Calculated properties

According to r²SCAN, La3In2Sn [P-3m1] has a mean Bader atomic volume of lanthanum of 26.0 Å³, a mean Bader atomic volume of indium of 34.7 Å³ and a mean Bader atomic volume of tin of 38.5 Å³.
According to r²SCAN, Sc4AuC2Bi [P-6m2] has a mean Bader atomic volume of scandium of 10.7 Å³, a mean Bader atomic volume of gold of 28.6 Å³, a mean Bader atomic volume of carbon of 18.6 Å³ and a mean Bader atomic volume of bismuth of 34.0 Å³.
According to r²SCAN, YGeS3 [P2_1/c] has a mean Bader atomic volume of yttrium of 15.3 Å³, a mean Bader atomic volume of germanium of 13.3 Å³ and a mean Bader atomic volume of sulfur of 27.7 Å³.
At the r²SCAN level, Bi2Pd4Ca3 [C2/m] shows a mean Bader atomic volume of calcium of 14.8 Å³, a mean Bader atomic volume of palladium of 25.6 Å³ and a mean Bader atomic volume of bismuth of 32.9 Å³.
According to r²SCAN, SnCo2Sc [P6_3/mmc] has a mean Bader atomic volume of scandium of 10.8 Å³, a mean Bader atomic volume of cobalt of 15.2 Å³ and a mean Bader atomic volume of tin of 21.5 Å³.
According to r²SCAN, WAc3O6Cl3 [P6_3/m] has a mean Bader atomic volume of actinium of 20.7 Å³, a mean Bader atomic volume of tungsten of 9.2 Å³, a mean Bader atomic volume of oxygen of 12.7 Å³ and a mean Bader atomic volume of chlorine of 26.4 Å³.
According to r²SCAN, CdTlLiO3 [P2_1/m] has a mean Bader atomic volume of lithium of 3.4 Å³, a mean Bader atomic volume of thallium of 15.7 Å³, a mean Bader atomic volume of cadmium of 13.9 Å³ and a mean Bader atomic volume of oxygen of 13.8 Å³.
At the r²SCAN level, Ba2Ta6O21Te2 [C2/m] shows a mean Bader atomic volume of barium of 24.3 Å³, a mean Bader atomic volume of tantalum of 9.2 Å³, a mean Bader atomic volume of tellurium of 17.1 Å³ and a mean Bader atomic volume of oxygen of 14.8 Å³.
According to r²SCAN, TiNi2Ge [Fm-3m] has a mean Bader atomic volume of nickel of 12.6 Å³, a mean Bader atomic volume of titanium of 9.3 Å³ and a mean Bader atomic volume of germanium of 15.1 Å³.
At the r²SCAN level, Ir2Ca [P6_3/mmc] shows a mean Bader atomic volume of calcium of 12.0 Å³ and a mean Bader atomic volume of iridium of 20.5 Å³.
According to r²SCAN+U, TiMn7Ca3Sr5O24 [Cm] has a mean Bader atomic volume of strontium of 14.5 Å³, a mean Bader atomic volume of calcium of 11.3 Å³, a mean Bader atomic volume of manganese of 6.5 Å³, a mean Bader atomic volume of titanium of 6.5 Å³ and a mean Bader atomic volume of oxygen of 11.5 Å³.
At the r²SCAN level, InAu4Sc [Cmmm] shows a mean Bader atomic volume of scandium of 10.4 Å³, a mean Bader atomic volume of gold of 21.2 Å³ and a mean Bader atomic volume of indium of 15.6 Å³.
At the r²SCAN level, AgHoSe2 [I4_1md] shows a mean Bader atomic volume of silver of 21.1 Å³, a mean Bader atomic volume of holmium of 15.8 Å³ and a mean Bader atomic volume of selenium of 30.3 Å³.
According to r²SCAN, NbW6Mo5 [Immm] has a mean Bader atomic volume of niobium of 13.5 Å³, a mean Bader atomic volume of tungsten of 17.0 Å³ and a mean Bader atomic volume of molybdenum of 15.2 Å³.
At the r²SCAN level, Ag2IrMg3 [Cmmm] shows a mean Bader atomic volume of magnesium of 5.7 Å³, a mean Bader atomic volume of iridium of 31.0 Å³ and a mean Bader atomic volume of silver of 26.3 Å³.
At the r²SCAN level, Ga2ZnTi6 [C2/m] shows a mean Bader atomic volume of titanium of 14.4 Å³, a mean Bader atomic volume of zinc of 18.2 Å³ and a mean Bader atomic volume of gallium of 21.3 Å³.